r2SCAN+D4 gives ordered Ga0.125Al0.875N (space group Pmm2) (under uniaxial strain of +1.5% in the [001] direction) an atomic volume of 11 Å³ per atom. PBEsol predicts that Ga5P3AsSb (space group Cm) (remark: doubtful: it relaxed to a cell whose proportions differ from the given one's by over 8%) has a formation energy per atom of -0.3 eV per atom. PBEsol gives ordered NiGe0.5Si0.5 (space group Pmn21) an atomic volume of 12 Å³ per atom. PBE gives ordered W0.5Mo0.5N (space group P-3m1) ((0001) in-plane biaxial strain of +2.4%) an atomic volume of 11 Å³ per atom. PBE+D4 predicts that c-BN (under uniaxial strain of +3% in the [111] direction) has an energy relative to the unstrained structure of 15.05 meV/atom and a uniaxial stress (tension positive) of 26.85 GPa. LDA predicts that WAsI (space group P-6m2) (pressurized to 4 GPa) has a density of states at the Fermi level of 0.707 states/eV per atom. LDA predicts that HfSi3O8 (space group R3m) has a calculated minimum direct band gap of 4.414 eV. PET-OMAD-S (machine-learned potential) predicts that ordered Ga0.5Al0.5P (space group P3m1) (pressurized to 8 GPa) has a lowest zone-center optical phonon frequency (negative if imaginary) of 53.59 1/cm. PBEsol gives HfRu2NbO8 (space group P2/m) an atomic volume of 11 Å³ per atom. PBE gives NiAgIn4 (space group I422) a lowest zone-center optical phonon frequency (negative if imaginary) of 51.60 1/cm. LDA gives LiLaCdSb2 (space group Pmmm) an average DOS within approximately ±0.2 eV of the Fermi level of 0.362 states/eV per atom. HSE06@PBE predicts that LiSbOTe (space group R3m) has a calculated minimum direct band gap of 2.080 eV.